DFT results

At the PBEsol level, a Mo_{Nb} center (next to 12 Nb, 1 Pd and 1 W) in tetragonal Nb₆WPd (space group No. 139) (1 in 24) shows a substitutional energy of -0.1 eV.